First-principles data

TiNb3Al4 [Pm] by rSCAN (remark: doubtful: it includes the strain energy of another functional's geometry) -> ΔE_mix vs. Pnma TiAl and Pnma NbAl -2.508 meV per atom